Computed values

| formula | case | method | remark | common logarithm of the rate in s⁻¹ per empty site for crossing the barrier from the gas at 1 Torr and 25 °C | common logarithm of the rate in s⁻¹ per empty site for crossing the barrier from the gas at 1 Torr and 250 °C | common logarithm of the rate in s⁻¹ per empty site for crossing the barrier from the gas at 1 Torr and 600 °C | decadic logarithm of the barrier-crossing rate constant in s⁻¹ from the adsorbed state at 25 °C | decadic logarithm of the barrier-crossing rate constant in s⁻¹ from the adsorbed state at 250 °C | decadic logarithm of the barrier-crossing rate constant in s⁻¹ from the adsorbed state at 600 °C |
|---|---|---|---|---|---|---|---|---|---|
| α-cristobalite SiO2(101) surface with 4.9 single silanols/nm² | etch step (*O)2SiF2 + HBr(g) → (*O)SiBrF2 + *OH (HBr breaking the Si-O back bond; once the site has reacted with 1 HF), 1.63 nm² slab model | transition-state theory on rev-vdW-DF2//r2SCAN+rVV10 | r2SCAN+rVV10 missed its lab check on barriers | -16.6 | -8.7 | -4.4 | -12.6 | -2.1 | 3.5 |
| Si(111), with one H on each top Si atom | etch step (*Si)GeH2(OH) + H2O(g) → *SiH + GeH2(OH)2(g) (H2O breaking the last Ge-Si back bond), 1.15 nm² cell | transition-state theory on HSE06-D3(BJ)//r2SCAN+rVV10 | r2SCAN+rVV10 missed its lab check on barriers; the reference surface relaxed to a lower form | -22.4 | -11.8 | -6.1 | -18.0 | -5.4 | 1.2 |